Calculations on a substitutional Y impurity at the Hf site paired with a substitutional Al impurity at the Hf site in orthorhombic HfO₂ (hafnium(IV) oxide) (Pca2₁, orthorhombic) (global-minimum configuration found for each charge state) with DD-r2SCAN (remark: not checked against measurements) yield a lowest principal value of the elastic dipole (positive if it expands the crystal) (charge -2, Fermi level at the valence band top) of 0.6 eV, a middle principal value of the elastic dipole (positive if it expands the crystal) (charge -2, Fermi level at the valence band top) of 4.2 eV and a highest principal value of the elastic dipole (positive if it expands the crystal) (charge -2, Fermi level at the valence band top) of 17.1 eV. Calculations on a substitutional Mo impurity at the Ga site in zinc-blende gallium monoarsenide (F4̄3m, cubic) (global-minimum configuration found for each charge state) with DD-r2SCAN (remark: the spin is unsure) yield a lowest principal value of the elastic dipole (positive if it expands the crystal) (charge 0) of 1.0 eV, a middle principal value of the elastic dipole (positive if it expands the crystal) (charge 0) of 1.0 eV and a highest principal value of the elastic dipole (positive if it expands the crystal) (charge 0) of 2.3 eV.